Computed values

Task: estimate the r2SCAN+rVV10 result for Cs2IrOCl5 (Cmcm).
Answer: hole mass (along c) 7.7 m_e and hole mass (along a) 37 m_e

Q: What does r2SCAN meta-GGA give for Ba₂Sn₃Ge₂ (C2/m)?
A: The electrons per atom (filled shells, Ge 4s) is 1.5, the band centre from the Fermi level (filled shells, Ge 4s) is -8.66 eV, the electrons per atom (filled shells, Ge 4p) is 3.1 and the band centre from the Fermi level (filled shells, Ge 4p) is -3.06 eV.